Calculations on a neutral magnesium vacancy (next to 3 Ni and 5 Rh) in Mg₄Rh₃Ni [R-3m] (relative to the pure elements, supercell of 32 atoms) with SevenNet-0 (machine-learned potential) yield a ΔEf of 3.47 eV.